DFT results

Y3GaO6 (Cmc21), +2.4% uniaxial strain along [100], other dimensions held by DFT (r2SCAN) -> strain energy 5.778 meV per atom, uniaxial stress (+ tensile, − compressive) 6.103 GPa
Cu₃AgGa₂Al₂Te₈ (C2), (001) plane strained biaxially by +1.6%, remaining dimensions unchanged by PBEsol0 -> theoretical min. direct gap 1.465 eV
BaBi₂Sc₂O₇ (R32) by hybrid DFT (HSE06) -> theoretical band gap Eg 4.74 eV
Ag2FeCuP2O8 (P-4), -1.5% uniaxial strain along [001] by PBEsol+DMFT -> largest screened d-shell local moment in the paramagnetic phase 3.828 Bohr magnetons, largest equal-time local magnetic moment of any d shell 3.854 Bohr magnetons
ordered Tl₂Se₂.₅Te₀.₅ (I4/m), under 2 GPa by DFT (PBEsol) -> cell volume per atom 25.7 Å³/atom
Y₃C₂ (R3̄m) by DFT (r2SCAN) -> formation enthalpy -0.49 eV atom⁻¹
VAg₅Zn₄ (P4/mmm) by DFT (PBEsol) -> mean density of states in a window of roughly ±0.2 eV centred on EF 0.467 states/eV per atom, spin polarization near the Fermi level 0.63 %, maximum site-projected spin moment 0.351 Bohr magnetons
YOBr (P4/nmm) by M05 -> theoretical min. direct gap 6.982 eV